Computed values

bare θ-TaN(0001), ending in Ta, ordered monolayer of the thiol C4H10S (R-SH → RS* + ½ H2, R = butyl), 5.38 molecules per nm², 2 per cell by optB88-vdW on rev-vdW-DF2 geometries (remark: this kind of calculation missed its lab check; such changes were mostly too negative; noisy by about 0.05 eV) → change in work function on coating -2.57 eV